Calculated properties

1. La2GaSi2 (C2/m): r²SCAN elastic constant (C11) 143 GPa, elastic constant (C12) 26.6 GPa, elastic constant (C13) 30.7 GPa, elastic constant (C22) 139 GPa, elastic constant (C23) 58.2 GPa, elastic constant (C33) 136 GPa
2. AlIn2Pt2RhZr3 (Amm2): r²SCAN elastic constant (C44) 69.1 GPa, elastic constant (C55) 81.6 GPa, elastic constant (C66) 78.3 GPa
3. monoclinic Cu2SiS3 (Cc): r²SCAN elastic constant (C46) 12.7 GPa
4. Ta3In2Se6 (R32): r²SCAN elastic constant (C11) 126 GPa, elastic constant (C12) 30.8 GPa, elastic constant (C13) 6.3 GPa, elastic constant (C33) 19.3 GPa, elastic constant (C44) 13.3 GPa, elastic constant (C14) 0.2 GPa
5. GaY8Se4S3 (R-3m): r²SCAN elastic constant (C11) 146 GPa, elastic constant (C12) 41.8 GPa, elastic constant (C13) 57.3 GPa, elastic constant (C33) 130 GPa, elastic constant (C44) 68.2 GPa, elastic constant (C14) -23.9 GPa
6. AgAs2O6 (C2/c): r²SCAN (remark: elastically unstable) elastic constant (C44) 23.8 GPa, elastic constant (C55) 24.4 GPa, elastic constant (C66) -18.7 GPa, elastic constant (C15) -3.0 GPa, elastic constant (C25) -3.4 GPa, elastic constant (C35) -13.0 GPa
7. RbSbF6 (R-3): r²SCAN elastic constant (C11) 38.6 GPa, elastic constant (C12) 11.0 GPa, elastic constant (C13) 5.7 GPa, elastic constant (C33) 36.0 GPa, elastic constant (C44) 5.8 GPa, elastic constant (C14) 0.2 GPa
8. BiIrP (P21/c): r²SCAN elastic constant (C11) 248 GPa, elastic constant (C12) 80.6 GPa, elastic constant (C13) 77.6 GPa, elastic constant (C22) 315 GPa, elastic constant (C23) 73.0 GPa, elastic constant (C33) 267 GPa